{"formula": "GaBN2", "sg": "Aem2", "xc": "r2SCAN+rVV10", "longest B–neighbour distance in the first coordination sphere [Å]": 1.473}
{"formula": "Fe2CoNiB4", "sg": "Amm2", "xc": "PBEsol", "longest B–neighbour distance in the first coordination sphere [Å]": 2.143}
{"formula": "Fe2AlB2 MAB phase", "xc": "r2SCAN", "longest B–neighbour distance in the first coordination sphere [Å]": 1.740}
{"formula": "MnB4", "sg": "Immm", "case": "+2.4% biaxial strain in the (100) plane", "xc": "PBEsol", "longest B–neighbour distance in the first coordination sphere [Å]": 2.196, "lattice strain perpendicular to the (100) planes [%]": -1.004}
{"formula": "β-manganese monoboride", "xc": "r2SCAN", "longest B–neighbour distance in the first coordination sphere [Å]": 1.798}